| Compound | Space group | System | Method | Remark | Result |
|---|---|---|---|---|---|
| TiZr2SiO8 | C2/m | - | MACE-MPA-0 (machine-learned potential) | - | bulk modulus 212 GPa |
| orthorhombic ordered Ge0.5Si0.5O2(010) surface | Cmmm | film 15.3 angstroms in thickness | PBEsol | - | ionization potential 7.71 eV |
| fluorite-type PtSn2 | - | neutral Sn-on-Pt antisite defect, 24 atoms/cell | r2SCAN | doubtful | density of states within about 0.4 eV of the Fermi level 0.422 states/eV per atom |
| trigonal Si3C | P3m1 | neutral Si monovacancy (site 8 of 9), 36 atoms/cell | WC | - | density of states within about 0.4 eV of the Fermi level 0.169 states/eV per atom |
| orthorhombic ordered W0.5Mo0.5(010) surface | Cmmm | film 8.9 angstroms in thickness | LDA | - | work function 4.99 eV |
| beta-MgCl2 | P-3m1 | isolated sheet, 2L | rVV10 | - | ionization potential 8.24 eV |
| Hf2CoAuSn2 | R3m | - | MACE-MPA-0 (machine-learned potential) | - | shear modulus (Hill average) 53.00 GPa; Young's modulus (Hill average) 139.7 GPa; elastic constant C11 196.2 GPa; elastic constant C12 102.5 GPa; elastic constant C13 89.23 GPa; elastic constant C33 198.8 GPa |
| tetragonal TiNbCN | I-4m2 | - | MS2 | doubtful: it includes the strain energy of another functional's geometry | formation energy -1.13 eV/atom |